Calculated properties

Within PET-OMat-S (machine-learned potential), CrCoP2(010) (space group P2_1/m) (film thickness 6.1 Å) is found to have a surface energy of 1.66 J m-2. Within DFT (PBEsol), CuPt3Sc3Ge2(10-10) (space group P-62m) (film thickness 5.7 Å) is found to have a surface energy of 1.91 J m-2. SnNiCuAg(10-10) (space group R-3m) (film thickness 6.3 Å) was studied in HISS (remark: doubtful: it includes the strain energy of another functional's geometry), where its surface energy equals 1.31 J m-2. Cu5Ni2Co(11-20) (space group R3m) (film thickness 3.7 Å) was studied in DFT (PBEsol), where its surface energy equals 2.25 J m-2. Within PET-OMAD-S (machine-learned potential), SnCsSe3(100) (space group P-1) (film thickness 11.8 Å) is found to have a surface energy of 0.16 J m-2. Within HISS, WNb(111) (space group Fd-3m) (film thickness 14.8 Å) (remark: doubtful: it includes the strain energy of another functional's geometry) is found to have a surface energy of 3.41 J m-2. Within vdW-DF3-opt2, NiVGe(010) (space group P2_1/m) (film thickness 10.1 Å) (remark: doubtful: it includes the strain energy of another functional's geometry) is found to have a surface energy of 2.20 J m-2. Ba2OHI(100) (space group C2/m) (film thickness 18.2 Å) was studied in HSE06 hybrid DFT, where its surface energy equals 0.30 J m-2. The (100) surface of USiSe (space group I4/mmm) (5.8 Å film) was studied in DFT-LDA (remark: doubtful: it includes the strain energy of another functional's geometry), where its surface energy equals 1.64 J m-2. Within DFT-LDA, MnGe2(100) (space group I4/mcm) (film thickness 11.7 Å) (remark: doubtful: it includes the strain energy of another functional's geometry) is found to have a surface energy of 2.24 J m-2. Within MACE-MPA-0 (machine-learned potential), Bi2Ti6P(10-10) (space group P-62m) (film thickness 18.8 Å) is found to have a surface energy of 1.11 J m-2. Within rev-vdW-DF2, the (110) surface of Mg3RhCu2 (space group P4/mmm) (8.9 Å film) (remark: doubtful: it includes the strain energy of another functional's geometry) is found to have a surface energy of 1.30 J m-2. Mo3W2Nb(100) (space group Cmmm) (film thickness 9.0 Å) was studied in r2SCAN meta-GGA, where its surface energy equals 3.07 J m-2. Within PET-MAD-S 1.6 (machine-learned potential), AlIrTaLi(110) (space group F-43m) (film thickness 6.5 Å) is found to have a surface energy of 1.98 J m-2. The (001) surface of Ca3VN3 (space group Cmcm) (10.0 Å film) was studied in DFT (PBEsol), where its surface energy equals 0.90 J m-2. Within DFT-LDA, the (110) surface of ScNiSn (space group F-43m) (10.8 Å film) is found to have a surface energy of 1.69 J m-2.